Crystal, Symmetry, Case, measured, Functional, Remark, Calculated energy band gap [eV]
La6MoO12, No. 148, +0.75% biaxial strain in the (10-10) plane, -, hybrid DFT (HSE06), -, 3.74
silicon diselenide (SiSe2), No. 72, -, SiSe2 (phase not stated): band gap 2.4 eV, r2SCAN+D3(BJ), doubtful: it relaxed to a cell whose proportions differ from the given one's by over 8%, 2.06